At the r2SCAN+rVV10 shifted to the HSE06 gap level, GaNa₄Br₅ (C2/m) shows a long-wavelength limit of the optical refractive index n∞ of 1.85, a high-frequency dielectric constant of 3.41, a refractive index at a wavelength of 589 nm of 1.90, a Δn(λ → ∞) of 0.015, a birefringence at 589 nm of 0.017 and an Abbe number of 21.
At the r2SCAN+rVV10 shifted to the HSE06 gap level, K₂AsBr₅ (I4mm) shows a long-wavelength limit of the optical refractive index n∞ of 1.98, a high-frequency dielectric constant of 3.94, a refractive index at a wavelength of 589 nm of 2.09, a Δn(λ → ∞) of 0.243, a birefringence at 589 nm of 0.314 and an Abbe number of 12.
According to r2SCAN+U shifted to the HSE06 gap, TTB-type Nb₅CeK₂O₁₅ has a long-wavelength limit of the optical refractive index n∞ of 2.18, a high-frequency dielectric constant of 4.74, a refractive index at a wavelength of 589 nm of 2.26, a Δn(λ → ∞) of 0.020, a birefringence at 589 nm of 0.014 and a direct absorption onset at α = 1 μm⁻¹ of 2.73 eV.
According to r2SCAN+rVV10 shifted to the HSE06 gap, Rb2Pm2PaSe6 (C2/m) has a long-wavelength limit of the optical refractive index n∞ of 2.18, a high-frequency dielectric constant of 4.74, a refractive index at a wavelength of 589 nm of 2.42, a Δn(λ → ∞) of 0.178, a birefringence at 589 nm of 0.398 and a direct absorption onset at α = 1 μm⁻¹ of 2.10 eV.
At the r2SCAN shifted to the HSE06 gap level, Na2W4O13 (C2/m) shows a long-wavelength limit of the optical refractive index n∞ of 2.13, a high-frequency dielectric constant of 4.55, a refractive index at a wavelength of 589 nm of 2.23, a Δn(λ → ∞) of 0.184, a birefringence at 589 nm of 0.251 and an Abbe number of 15.
According to r2SCAN+rVV10 shifted to the HSE06 gap, Sn₂KCs₂Br₇ (I4/mmm) has a long-wavelength limit of the optical refractive index n∞ of 2.22, a high-frequency dielectric constant of 4.91, a refractive index at a wavelength of 589 nm of 2.46, a Δn(λ → ∞) of 0.249, a birefringence at 589 nm of 0.270 and a direct absorption onset at α = 1 μm⁻¹ of 1.36 eV.
At the r2SCAN shifted to the HSE06 gap with spin–orbit coupling level, BeTlBr₃ (C2/m) shows a long-wavelength limit of the optical refractive index n∞ of 2.02, a high-frequency dielectric constant of 4.07, a refractive index at a wavelength of 589 nm of 2.08, a Δn(λ → ∞) of 0.039, a birefringence at 589 nm of 0.043 and an Abbe number of 22.
At the r2SCAN+rVV10 shifted to the HSE06 gap level, CdCu₂I₃Br (Cm) shows a long-wavelength limit of the optical refractive index n∞ of 2.17, a high-frequency dielectric constant of 4.70, a refractive index at a wavelength of 589 nm of 2.29, a Δn(λ → ∞) of 0.033, a birefringence at 589 nm of 0.046 and a direct absorption onset at α = 1 μm⁻¹ of 2.45 eV.
At the r2SCAN shifted to the HSE06 gap level, Li₂CrO₄ (dilithium chromate) (R3̄) shows a long-wavelength limit of the optical refractive index n∞ of 1.92, a high-frequency dielectric constant of 3.68, a refractive index at a wavelength of 589 nm of 1.99, a Δn(λ → ∞) of 0.001, a birefringence at 589 nm of 0.003 and an Abbe number of 18.
According to r2SCAN+U shifted to the HSE06 gap, NbCe₂KO₆ (C2/m) has a long-wavelength limit of the optical refractive index n∞ of 1.97, a high-frequency dielectric constant of 3.90, a refractive index at a wavelength of 589 nm of 2.03, a Δn(λ → ∞) of 0.017, a birefringence at 589 nm of 0.030 and an Abbe number of 19.
At the r2SCAN shifted to the HSE06 gap level, TiK₂Si₆O₁₅ (P2₁) shows a long-wavelength limit of the optical refractive index n∞ of 1.60, a high-frequency dielectric constant of 2.57, a refractive index at a wavelength of 589 nm of 1.62, a Δn(λ → ∞) of 0.025, a birefringence at 589 nm of 0.028 and an Abbe number of 48. Experiment gives TiK2Si6O15 (davanite, P-1) a refractive index of 1.684 (at 589 nm, middle principal value).
At the r2SCAN+rVV10 shifted to the HSE06 gap level, ReLiRbCl₆ (P3̄1c) shows a long-wavelength limit of the optical refractive index n∞ of 1.77, a high-frequency dielectric constant of 3.12, a refractive index at a wavelength of 589 nm of 1.81, a Δn(λ → ∞) of 0.013, a birefringence at 589 nm of 0.022 and an Abbe number of 22.
According to r2SCAN+rVV10 shifted to the HSE06 gap, NbS₂I₂ (C2/m) has a long-wavelength limit of the optical refractive index n∞ of 2.56, a high-frequency dielectric constant of 6.54, a refractive index at a wavelength of 589 nm of 2.77, a Δn(λ → ∞) of 0.235, a birefringence at 589 nm of 0.346 and a direct absorption onset at α = 1 μm⁻¹ of 2.59 eV.
At the r2SCAN+U shifted to the HSE06 gap level, GaFeAg₂O₄ (P3̄m1) shows a long-wavelength limit of the optical refractive index n∞ of 2.36, a high-frequency dielectric constant of 5.59, a refractive index at a wavelength of 589 nm of 2.51, a Δn(λ → ∞) of 0.102, a birefringence at 589 nm of 0.142 and a direct absorption onset at α = 1 μm⁻¹ of 2.83 eV.
According to r2SCAN+rVV10 shifted to the HSE06 gap, Na3Sr3BiSb2 (P-62m) has a long-wavelength limit of the optical refractive index n∞ of 2.96, a high-frequency dielectric constant of 8.79, a refractive index at a wavelength of 589 nm of 3.84, a Δn(λ → ∞) of 0.017, a birefringence at 589 nm of 0.192 and a direct absorption onset at α = 1 μm⁻¹ of 1.54 eV.
At the r2SCAN+U+rVV10 shifted to the HSE06 gap level, RhCoCsCl₆ (C2) shows a long-wavelength limit of the optical refractive index n∞ of 1.83, a high-frequency dielectric constant of 3.35, a refractive index at a wavelength of 589 nm of 1.88, a Δn(λ → ∞) of 0.040, a birefringence at 589 nm of 0.053 and an Abbe number of 20.